{"formula": "Al on the Si sublattice at the (131) twin in C54 TiSi₂", "case": "1.37 nm⁻² solute, setting a < b < c", "xc": "RPBE", "remark": "not checked against measurements", "segregation energy from the same sort of site in bulk TiSi2 (negative if bound) (most stable site) [eV]": -0.21}